interstitial O in a stack of amorphous HfO2 and amorphous SiO2 between TiN(001) electrodes with 1.7 more O per nm², 2.0 Å from the electrode's outer plane at interface 2 (with the amorphous SiO2), 8.6×10¹³ per cm² by DFT (PBEsol) (remark: one site in one model; not checked against measurements) => defect formation energy at the electrode Fermi level, referenced to O2 molecules -2.19 eV
interstitial F in a stack of amorphous HfO2 between TiN(001) electrodes with 5.2 more O per nm², 2.3 Å inside the electrode from interface 1, 8.6×10¹³ per cm² by r2SCAN meta-GGA (remark: one site in one model; the defect moves or rebonds away from this site; only metastable here; includes a wider rearrangement of the stack; not checked against measurements) => defect formation energy at the electrode Fermi level, referenced to F2 molecules 1.16 eV
oxygen vacancy in Ru(0001)/amorphous HfO2/Ru(0001) capacitor stack, site in the amorphous HfO2 film with 3 Hf bonds, 5.5 Å from the electrode's outermost plane at interface 1, 10.5×10¹³ cm⁻² by r2SCAN meta-GGA (remark: one site in one model; the defect moves or rebonds away from this site; includes another atom's leaving its site; includes a wider rearrangement of the stack; a lone defect's would differ; not checked against measurements) => defect formation energy at the electrode Fermi level, referenced to O2 molecules 3.92 eV, ΔE_scav for O from this site to an interstitial position in the bulk-like part of the electrode (< 0 favourable) 4.84 eV, E(O moved to nearer interface) − E(O at this site) 0.27 eV
Ru vacancy in a stack of amorphous SiO2 between Ru(0001) electrodes with 1.1 more O per nm², depth in electrode 4.2 Å (from interface 1), coordination 12 Ru, sheet density 10.5×10¹³ cm⁻² by LAK (remark: one site in one model; far spins add noise; not checked against measurements) => formation energy at the electrode's Fermi level (against hcp Ru) 2.34 eV
an O vacancy in a stack of amorphous ZrO2 between TiN(001) electrodes with 5.2 more O per nm², 2.0 Å from the electrode's outer plane at interface 2, at a site bonded to 1 Ti + 2 Zr, 8.6×10¹³ per cm² by DFT (PBEsol) (remark: one site in one model; the defect moves or rebonds away from this site; includes another atom's leaving its site; includes a wider rearrangement of the stack; not checked against measurements) => defect formation energy at the electrode Fermi level, referenced to O2 molecules 1.37 eV, gettering energy of this site's O into the electrode on an inner N site, the N moving towards the interface or into it (negative if exothermic) 0.95 eV, oxygen scavenging energy of this site, with the O filling an existing N vacancy of the electrode (negative = favorable) -3.03 eV, E(O moved to nearer interface) − E(O at this site) 0.05 eV
interstitial H in a stack of monoclinic HfO2(010) between Mo(110) electrodes with 5.6 more O per nm², electrode side of interface 1, 3.3 Å from the interface, 9.4×10¹³ /cm² by DFT (PBEsol) (remark: one site in one model; not checked against measurements) => defect formation energy at the electrode Fermi level, referenced to H2 molecules 0.23 eV
one F atom replacing O in the W(001)/o-Hf0.5Zr0.5O2/W(001) structure, o-Hf0.5Zr0.5O2, interface 2, distance to outer electrode plane 9.0 Å, first shell 1 Hf + 2 Zr, 7.5×10¹³/cm² by HSE06 hybrid DFT (remark: one site in one model; not checked against measurements) => defect formation energy at the electrode Fermi level, referenced to F2 and O2 molecules 0.25 eV
oxygen vacancy in TaN(001)/a-HfO2/TaN(001) stack with 4.8 extra O atoms per nm², site in the amorphous HfO2 film with 4 Hf bonds, 7.9 Å from the electrode's outermost plane at interface 1, 8.0×10¹³ cm⁻² by HSE06 hybrid DFT (remark: one site in one model; only metastable here; not checked against measurements) => defect formation energy at the electrode Fermi level, referenced to O2 molecules 5.96 eV, oxygen scavenging energy of this site, with the O filling an existing N vacancy of the electrode (negative = favorable) 4.41 eV, E(O moved to nearer interface) − E(O at this site) 2.76 eV
Al on Mo's site in a stack of amorphous Al2O3 between Mo(110) electrodes with 6.2 more O per nm², 1.0 Å from the electrode's outer plane at interface 1, at a site bonded to 6 Mo + 3 O, 8.9×10¹³ per cm² by HSE06 hybrid DFT (remark: one site in one model; a hybrid's energy for a metal is a doubtful reference; not checked against measurements) => formation energy at the electrode's Fermi level (against fcc Al and bcc Mo) -1.17 eV
interstitial N in a metal/insulator/metal stack of amorphous SiO2 between Mo(110) electrodes, with 1.8 more O per nm², electrode outer plane, interface 1, 8.9×10¹³/cm² by r2SCAN meta-GGA (remark: one site in one model; includes a wider rearrangement of the stack; not checked against measurements) => defect formation energy at the electrode Fermi level, referenced to N2 molecules -1.73 eV
N vacancy in a stack of amorphous SiO2 sandwiched between TaN(001) electrodes, with an excess of 4.0 O per nm², depth in electrode 4.4 Å (from interface 1), coordination 6 Ta, sheet density 8.0×10¹³ cm⁻² by HSE06 hybrid DFT (remark: one site in one model; not checked against measurements) => defect formation energy at the electrode Fermi level, referenced to N2 molecules -0.13 eV
interstitial H in a stack of monoclinic HfO2(010) between W(110) electrodes with 5.6 more O per nm², N = 9.4×10¹³ cm⁻², 1.3 Å from the electrode's outermost plane at interface 1 by LAK (remark: one site in one model; not checked against measurements) => defect formation energy at the electrode Fermi level, referenced to H2 molecules -0.54 eV
F substituting for O in a TaC(001)/monoclinic HfO2(001)/TaC(001) stack, site in the monoclinic-phase HfO2 film with 3 Hf bonds, 8.9 Å from the electrode's outermost plane at interface 1, 7.5×10¹³ cm⁻² by HSE06 hybrid DFT (remark: one site in one model; not checked against measurements) => defect formation energy at the electrode Fermi level, referenced to F2 and O2 molecules 1.04 eV
Al replacing Si in the W(110) / a-SiO2 / W(110) stack with 1.8 O atoms per nm² in excess, site in the amorphous SiO2 film with 4 O bonds, 3.0 Å from the electrode's outermost plane at interface 1, 8.8×10¹³ cm⁻² by DFT (PBEsol) (remark: one site in one model; includes another atom's leaving its site; includes a wider rearrangement of the stack; not checked against measurements) => formation energy at the electrode's Fermi level (against fcc Al and Si) -2.09 eV
La on Hf's site in a stack of monoclinic HfO2(010) between Pt(111) electrodes, distance 2.3 Å to the electrode's outermost atomic plane, interface 1, bonds to 7 O, 9.4×10¹³ cm⁻² by r2SCAN meta-GGA (remark: one site in one model; includes another atom's leaving its site; not checked against measurements) => defect formation energy at the Fermi energy of the electrode relative to double-hcp lanthanum and hcp hafnium 0.03 eV
O vacancy in a stack of orthorhombic Hf0.5Zr0.5O2 between TiN(111) electrodes, o-Hf0.5Zr0.5O2, interface 2, distance to outer electrode plane 3.6 Å, first shell 2 Hf + 1 Zr, 6.3×10¹³/cm² by LAK (remark: one site in one model; far spins add noise; not checked against measurements) => defect formation energy at the electrode Fermi level, referenced to O2 molecules 6.22 eV, ΔE_scav for O from this site to an interstitial position in the bulk-like part of the electrode (< 0 favourable) 7.72 eV, oxygen scavenging energy of this site, with the O filling an existing N vacancy of the electrode (negative = favorable) 1.46 eV, E(O moved to nearer interface) − E(O at this site) 0.43 eV
oxygen vacancy in TiN(001)/a-Ta2O5/TiN(001) stack with 5.2 extra O atoms per nm², 1.9 Å from the terminating plane of the electrode at interface 2, local bonding 1 Ta + 1 Ti, density per area 8.6×10¹³ cm⁻² by LAK (remark: one site in one model; only metastable here; not checked against measurements) => defect formation energy at the electrode Fermi level, referenced to O2 molecules 3.45 eV, gettering energy of this site's O into the electrode on an inner N site, the N moving towards the interface or into it (negative if exothermic) 3.80 eV, oxygen scavenging energy of this site, with the O filling an existing N vacancy of the electrode (negative = favorable) -1.15 eV, E(O moved to nearer interface) − E(O at this site) 0.08 eV
interstitial O in a stack of amorphous Al2O3 between TaN(001) electrodes, 1.9 Å from the electrode's outer plane at interface 1, 8.0×10¹³ per cm² by r2SCAN meta-GGA (remark: one site in one model; not checked against measurements) => defect formation energy at the electrode Fermi level, referenced to O2 molecules -5.34 eV
La-substituted Al site in an a-Al2O3 layer stack contacted by TiN(001) electrodes, site in the amorphous Al2O3 film with 4 O bonds, 8.5 Å from the electrode's outermost plane at interface 1, 8.6×10¹³ cm⁻² by LAK (remark: one site in one model; includes another atom's leaving its site; includes a wider rearrangement of the stack; not checked against measurements) => formation energy at the electrode's Fermi level (against double hcp La and fcc Al) -0.28 eV
interstitial hydrogen in an amorphous HfO2 stack between Ti3AlC(001) electrodes, 9.2 Å from the electrode surface plane at interface 1, inside amorphous HfO2, 7.2×10¹³ cm⁻² by r2SCAN meta-GGA (remark: one site in one model; includes a wider rearrangement of the stack; only one void was searched; not checked against measurements) => defect formation energy at the electrode Fermi level, referenced to H2 molecules -0.32 eV
extra H atom at an interstitial site in an amorphous SiO2 stack between TiN(001) electrodes, O-enriched by 1.7 per nm², electrode side of interface 1, 3.2 Å from the interface, 8.6×10¹³ /cm² by LAK (remark: one site in one model; not checked against measurements) => defect formation energy at the electrode Fermi level, referenced to H2 molecules 2.36 eV